Calculated properties

We ran DFT (PBE) on wurtzite MgTe (under biaxial strain of +1.6% in the (11-20) plane) (remark: without LO-TO splitting) and found that its highest Γ-point phonon frequency is 250 cm-1.
We ran PBE+D3(BJ) on SnSi3C4 (Pmm2) (remark: without LO-TO splitting) and found that its highest Γ-point phonon frequency is 857 cm-1.
We ran PET-OMat-S (machine-learned potential) on Ge<sub>2</sub>Si (C2/m) (external pressure of 2 GPa) (remark: without LO-TO splitting) and found that its highest Γ-point phonon frequency is 466 cm-1.
When ZrN (P6<sub>3</sub>/mmc) is calculated with DFT (r2SCAN) (remark: without LO-TO splitting), the highest Γ-point phonon frequency is 626 cm-1.